Computed values

## 1T-TiS2 (space group P-3m1)
r2SCAN+rVV10 results
calculated least direct gap: 0.61 eV

## Ca4BiSbI2 (space group P2/m), 121Sb Mössbauer spectrum
r2SCAN+rVV10 results
isomer shift against InSb (Sb): 1.66 mm/s
quadrupole coupling (Sb): -2.13 mm/s
field gradient Vzz (Sb): 4.86 ×10²¹ V/m²
field gradient's asymmetry (Sb): 0.14

## GeCl4 (space group P21/c)
r2SCAN+rVV10 results
formation energy: -1.16 eV per atom

## Pt5AgP2 (space group Immm)
r²SCAN results
colour CIELAB (L*): 77
colour CIELAB (a*): -2
colour CIELAB (b*): 4
colour CIELAB (C*): 5

## Sc5CoRh2 (space group Pbam)
r²SCAN results
volume: 18.0 Å³ per atom

## C8H3F2NO (space group P212121)
HSE results
calculated band gap: 3.80 eV

## TiPd3Au4 (space group Immm)
r²SCAN results
states at the Fermi level: 0.37 per eV per atom

## Na2Mg2RuH8 (space group Pbam)
r2SCAN shifted to the HSE06 gap results
onset of direct absorption at 1 per μm: 4.81 eV
calculated onset above band gap: 0.60 eV
onset of direct absorption at 10 per μm: 5.61 eV
direct absorption at 589 nm: 0.00 per μm
efficiency of an ideal solar cell 0.5 μm thick by direct absorption: 0.0 %

## MgZnSi2P4 (space group I-4)
r²SCAN results
bulk modulus: 86 GPa

## Ca2InBiSb (space group P21/m)
r2SCAN+rVV10 results
bulk modulus: 43 GPa

## Sr2MnCrN4 (space group Pmmn)
r2SCAN shifted to the HSE06 gap results
refractive index at long wavelengths: 2.94
electronic permittivity: 8.67
refractive index at 589 nm: 3.58
birefringence at long wavelengths: 0.380
birefringence at 589 nm: 0.905
onset of direct absorption at 1 per μm: 1.68 eV

## Ta7Te12 (space group C2/m)
r2SCAN+rVV10 results
formation energy: -0.36 eV per atom

## Y2CoNi3As4 (space group P-4m2)
r²SCAN results
shear modulus: 54.2 GPa
Young's modulus: 143 GPa
Poisson ratio: 0.32
density: 7.44 g/cm³
hydrostatic bulk modulus: 131 GPa
universal anisotropy index: 0.18

## alpha-Mn-type Hf5Re24
r²SCAN results
calculated band gap: 0.00 eV
experimental value: band gap 0 eV (α-Mn type (χ phase), a metal, no gap)

## YPd5S (space group P4/mmm)
r²SCAN results
elastic constant (C11): 175 GPa
elastic constant (C12): 133 GPa
elastic constant (C13): 110 GPa
elastic constant (C33): 201 GPa
elastic constant (C44): 37.8 GPa
elastic constant (C66): 67.0 GPa

## Y5Sb4Te (space group Immm)
r2SCAN+rVV10 results
elastic constant (C11): 119 GPa
elastic constant (C12): 18.2 GPa
elastic constant (C13): 61.1 GPa
elastic constant (C22): 165 GPa
elastic constant (C23): 18.2 GPa
elastic constant (C33): 118 GPa